TiBaAs₂O₈ (P3̄m1, #164)
functional: HSE
lowest zone-center optical phonon frequency (negative if imaginary): -88.30 1/cm

GaInN₂ (P3m1, #156), -3% strain applied along the [0001] axis
functional: PET-OMAD-S (machine-learned potential)
E_strain: 9.492 meV per atom
uniaxial stress σ (positive in tension): -7.282 GPa